{"compound": "amorphous In-Ga-O with In:Ga = 1:5", "system": "O atom (neighbours Ga at 1.83 Å (which has 4 O), Ga at 1.92 Å (5 O), In at 2.14 Å (5 O); 2.6 Å from the defect) at an O vacancy holding one H (charge +1; as H on metal; the missing O was bonded to 1 In and 2 Ga; nearest metals Ga at 2.0 Å, In at 2.1 Å, Ga at 3.0 Å, Ga at 3.1 Å and Ga at 3.6 Å)", "method": "DFT (r2SCAN)", "remark": "not checked against measurements; a learned potential made the glass; without the cell's charged background, about 0.2 eV higher per unit of positive charge; with the core hole its sign may differ", "O 1s binding energy shift without final-state effects, relative to the O average in the defect-free film [eV]": 0.54, "initial-state contribution to the O 1s binding energy shift, referenced to the same atom with no defect present [eV]": 0.55}
{"compound": "amorphous Ga-Zn-O with Ga:Zn = 2:1", "system": "O atom (bonded to 3 Ga; 3.69 Å from the defect) (the higher in shift of 2 such) at interstitial H (charge +1; as a hydroxyl; nearest metals Zn at 2.3 Å, Ga at 2.4 Å, Zn at 2.5 Å, Ga at 2.7 Å and Ga at 3.2 Å)", "method": "DFT (r2SCAN)", "remark": "not checked against measurements; a learned potential made the glass; includes a lasting rearrangement of the glass; without the cell's charged background, about 0.2 eV higher per unit of positive charge; with the core hole its sign may differ", "O 1s binding energy shift without final-state effects, relative to the O average in the defect-free film [eV]": 0.60, "initial-state contribution to the O 1s binding energy shift, referenced to the same atom with no defect present [eV]": 0.06}
{"compound": "amorphous Ga-Zn oxide (Ga:Zn = 1:1)", "system": "O atom (bonded to 1 Ga and 2 Zn; to 1 Ga and 3 Zn without the defect; 3.14 Å from the defect) at an O vacancy (charge 0; the missing O was bonded to 1 Ga and 3 Zn; nearest metals Zn at 1.4 Å, Zn at 1.8 Å, Zn at 2.1 Å, Ga at 2.2 Å and Ga at 3.5 Å)", "method": "DFT (r2SCAN)", "remark": "not checked against measurements; a learned potential made the glass; with the core hole its sign may differ", "O 1s binding energy shift without final-state effects, relative to the O average in the defect-free film [eV]": -0.21, "initial-state contribution to the O 1s binding energy shift, referenced to the same atom with no defect present [eV]": -0.44}
{"compound": "amorphous indium gallium zinc oxide with an atomic ratio of In:Ga:Zn = 2:1:2", "system": "O atom (bonded to 1 In, 1 Ga and 2 Zn; 2.95 Å from the defect) at an O vacancy holding one H (charge +1; as H on metal; the missing O was bonded to 2 Ga and 1 Zn; nearest metals Ga at 1.7 Å, Zn at 2.1 Å, Ga at 2.8 Å, Zn at 2.9 Å and In at 3.4 Å)", "method": "DFT (r2SCAN)", "remark": "not checked against measurements; a learned potential made the glass; includes a lasting rearrangement of the glass; without the cell's charged background, about 0.2 eV higher per unit of positive charge; with the core hole its sign may differ", "O 1s binding energy shift without final-state effects, relative to the O average in the defect-free film [eV]": 0.57, "initial-state contribution to the O 1s binding energy shift, referenced to the same atom with no defect present [eV]": 0.24}
{"compound": "amorphous In-Zn-O with In:Zn = 1:5", "system": "O atom (bonded to 3 In and 1 Zn; 2.95 Å from the defect) at an O vacancy holding two H (charge +2; as one H on metal and a hydroxyl; the missing O was bonded to 2 In and 2 Zn; nearest metals Zn at 1.8 Å, In at 2.4 Å, In at 2.4 Å, Zn at 2.8 Å and Zn at 3.6 Å)", "method": "DFT (r2SCAN)", "remark": "not checked against measurements; a learned potential made the glass; without the cell's charged background, about 0.2 eV higher per unit of positive charge; with the core hole its sign may differ", "O 1s binding energy shift without final-state effects, relative to the O average in the defect-free film [eV]": 0.41, "initial-state contribution to the O 1s binding energy shift, referenced to the same atom with no defect present [eV]": 0.08}
{"compound": "amorphous Ga-Zn oxide (Ga:Zn = 1:2)", "system": "O atom (bonded to 1 Ga and 3 Zn; 3.09 Å from the defect) at an O vacancy holding two H (charge +2; as one H on metal and a hydroxyl; the missing O was bonded to 4 Zn; nearest metals Zn at 1.8 Å, Zn at 1.9 Å, Zn at 2.1 Å, Zn at 2.4 Å and Zn at 3.4 Å)", "method": "DFT (r2SCAN)", "remark": "not checked against measurements; a learned potential made the glass; without the cell's charged background, about 0.2 eV higher per unit of positive charge; with the core hole its sign may differ", "O 1s binding energy shift without final-state effects, relative to the O average in the defect-free film [eV]": 0.38, "initial-state contribution to the O 1s binding energy shift, referenced to the same atom with no defect present [eV]": -0.04}
{"compound": "amorphous indium gallium zinc oxide with an atomic ratio of In:Ga:Zn = 5:1:6", "system": "O atom (bonded to 2 In and 2 Zn; 3.01 Å from the defect) at an O vacancy (charge 0; the missing O was bonded to 4 Zn; nearest metals Zn at 1.6 Å, Zn at 1.6 Å, Zn at 1.7 Å, Zn at 2.1 Å and Ga at 3.5 Å)", "method": "DFT (r2SCAN)", "remark": "not checked against measurements; a learned potential made the glass; with the core hole its sign may differ", "O 1s binding energy shift without final-state effects, relative to the O average in the defect-free film [eV]": 0.32, "initial-state contribution to the O 1s binding energy shift, referenced to the same atom with no defect present [eV]": 0.05}
{"compound": "amorphous Ga-Zn-O with Ga:Zn = 5:1", "system": "O atom (bonded to 3 Ga; 3.75 Å from the defect) at interstitial H (charge +1; as a hydroxyl; nearest metals Ga at 2.3 Å, Ga at 2.3 Å, Ga at 2.5 Å, Ga at 3.3 Å and Ga at 3.3 Å)", "method": "DFT (r2SCAN)", "remark": "not checked against measurements; a learned potential made the glass; without the cell's charged background, about 0.2 eV higher per unit of positive charge; with the core hole its sign may differ", "O 1s binding energy shift without final-state effects, relative to the O average in the defect-free film [eV]": -0.25, "initial-state contribution to the O 1s binding energy shift, referenced to the same atom with no defect present [eV]": 0.27}
{"compound": "amorphous indium gallium zinc oxide with an atomic ratio of In:Ga:Zn = 2:3:1", "system": "O atom (neighbours Zn at 2.01 Å (which has 3 O), In at 2.12 Å (5 O), In at 2.15 Å (6 O), In at 2.30 Å (6 O); 2.71 Å from the defect) at an O vacancy (charge 0; the missing O was bonded to 2 In, 1 Ga and 1 Zn; nearest metals Zn at 1.6 Å, Ga at 1.7 Å, In at 2.4 Å, In at 2.6 Å and In at 3.5 Å)", "method": "DFT (r2SCAN)", "remark": "not checked against measurements; a learned potential made the glass; with the core hole its sign may differ", "O 1s binding energy shift without final-state effects, relative to the O average in the defect-free film [eV]": 0.41, "initial-state contribution to the O 1s binding energy shift, referenced to the same atom with no defect present [eV]": 0.33}
{"compound": "amorphous In-Ga-O with In:Ga = 1:2", "system": "O atom (bonded to 2 In and 2 Ga; 2.78 Å from the defect) at an O vacancy holding two H (charge +2; as one H on metal and a hydroxyl; the missing O was bonded to 3 Ga; nearest metals Ga at 2.0 Å, Ga at 2.1 Å, Ga at 2.3 Å, Ga at 2.8 Å and Ga at 3.1 Å)", "method": "DFT (r2SCAN)", "remark": "not checked against measurements; a learned potential made the glass; without the cell's charged background, about 0.2 eV higher per unit of positive charge; with the core hole its sign may differ", "O 1s binding energy shift without final-state effects, relative to the O average in the defect-free film [eV]": 0.58, "initial-state contribution to the O 1s binding energy shift, referenced to the same atom with no defect present [eV]": 0.34}
{"compound": "amorphous In-Ga-Zn oxide (In:Ga:Zn = 4:1:1)", "system": "O atom (bonded to 4 In; 3.21 Å from the defect) at an O vacancy with one H 2.5 Å away (charge -1; as H on metal; the missing O was bonded to 4 In; the metals nearest to the vacant site are In at 1.9 Å, In at 2.0 Å, In at 2.0 Å, In at 2.4 Å and In at 3.7 Å)", "method": "DFT (r2SCAN)", "remark": "not checked against measurements; a learned potential made the glass; the structure isn't a minimum in HSE06; it may ionize in a larger cell; metals trap two of the electrons, and in HSE06 such forms are almost never as stable as charge +1; includes a lasting rearrangement of the glass; without the cell's charged background, about 0.2 eV higher per unit of positive charge; with the core hole its sign may differ", "O 1s binding energy shift without final-state effects, relative to the O average in the defect-free film [eV]": -0.19, "initial-state contribution to the O 1s binding energy shift, referenced to the same atom with no defect present [eV]": 0.02}
{"compound": "amorphous indium gallium zinc oxide with an atomic ratio of In:Ga:Zn = 3:1:1", "system": "O atom (bonded to 3 In; 2.08 Å from the defect) at an O vacancy holding two H (charge +2; as one H on metal and a hydroxyl; the missing O was bonded to 1 In and 2 Ga; nearest metals Ga at 1.9 Å, Ga at 2.2 Å, In at 2.8 Å, In at 3.4 Å and In at 3.5 Å)", "method": "DFT (r2SCAN)", "remark": "not checked against measurements; a learned potential made the glass; without the cell's charged background, about 0.2 eV higher per unit of positive charge; with the core hole its sign may differ", "O 1s binding energy shift without final-state effects, relative to the O average in the defect-free film [eV]": -0.30, "initial-state contribution to the O 1s binding energy shift, referenced to the same atom with no defect present [eV]": 0.37}
{"compound": "amorphous indium gallium zinc oxide with an atomic ratio of In:Ga:Zn = 2:1:3", "system": "O atom (bonded to 2 In, 1 Ga and 1 Zn; 3.83 Å from the defect) at interstitial H (charge -1; as a hydroxyl; nearest metals Ga at 2.3 Å, In at 2.7 Å, Zn at 2.7 Å, In at 2.9 Å and In at 3.0 Å)", "method": "DFT (r2SCAN)", "remark": "not checked against measurements; a learned potential made the glass; the structure isn't a minimum in HSE06; it may ionize in a larger cell; metals trap two of the electrons, and in HSE06 such forms are almost never as stable as charge +1; without the cell's charged background, about 0.2 eV higher per unit of positive charge; with the core hole its sign may differ", "O 1s binding energy shift without final-state effects, relative to the O average in the defect-free film [eV]": 0.17, "initial-state contribution to the O 1s binding energy shift, referenced to the same atom with no defect present [eV]": 0.10}
{"compound": "amorphous indium gallium zinc oxide with an atomic ratio of In:Ga:Zn = 3:2:1", "system": "O atom (bonded to 2 In and 1 Ga; to 2 In and 2 Ga without the defect; 3.62 Å from the defect) at interstitial H (charge -1; as a hydroxyl; nearest metals Ga at 2.3 Å, In at 2.3 Å, In at 2.6 Å, In at 2.9 Å and Ga at 2.9 Å)", "method": "DFT (r2SCAN)", "remark": "not checked against measurements; a learned potential made the glass; it may ionize in a larger cell; metals trap two of the electrons, and in HSE06 such forms are almost never as stable as charge +1; without the cell's charged background, about 0.2 eV higher per unit of positive charge; with the core hole its sign may differ", "O 1s binding energy shift without final-state effects, relative to the O average in the defect-free film [eV]": 0.12, "initial-state contribution to the O 1s binding energy shift, referenced to the same atom with no defect present [eV]": 0.00}
{"compound": "amorphous Ga-Zn-O with Ga:Zn = 1:5", "system": "O atom (bonded to 1 Ga and 2 Zn; 2.81 Å from the defect) at an O vacancy holding one H (charge +1; as H on metal; the missing O was bonded to 4 Zn; nearest metals Zn at 1.8 Å, Zn at 1.9 Å, Zn at 2.6 Å, Zn at 2.7 Å and Zn at 3.1 Å)", "method": "DFT (r2SCAN)", "remark": "not checked against measurements; a learned potential made the glass; without the cell's charged background, about 0.2 eV higher per unit of positive charge; with the core hole its sign may differ", "O 1s binding energy shift without final-state effects, relative to the O average in the defect-free film [eV]": -0.18, "initial-state contribution to the O 1s binding energy shift, referenced to the same atom with no defect present [eV]": 0.07}
{"compound": "amorphous In-Zn-O with In:Zn = 1:2", "system": "O atom (bonded to 1 In and 3 Zn; 2.51 Å from the defect) at an O vacancy holding two H (charge +2; as one H on metal and a hydroxyl; the missing O was bonded to 1 In and 3 Zn; nearest metals Zn at 1.7 Å, In at 1.9 Å, Zn at 2.2 Å, Zn at 2.7 Å and In at 3.3 Å)", "method": "DFT (r2SCAN)", "remark": "not checked against measurements; a learned potential made the glass; without the cell's charged background, about 0.2 eV higher per unit of positive charge; with the core hole its sign may differ", "O 1s binding energy shift without final-state effects, relative to the O average in the defect-free film [eV]": 0.46, "initial-state contribution to the O 1s binding energy shift, referenced to the same atom with no defect present [eV]": 0.50}